DFT results

CdMnFe4O8 [F-43m] | r2SCAN+U | formation energy from the elements: -1.69 eV atom⁻¹
GeSO4 [Pnma, No. 62] | r2SCAN+rVV10 | formation energy from the elements: -1.39 eV atom⁻¹
Zn3Be11S13 [P1] | r²SCAN | formation energy from the elements: -1.09 eV atom⁻¹
KTlGa2Te3 [P2/m] | r2SCAN+rVV10 | formation energy from the elements: -0.60 eV atom⁻¹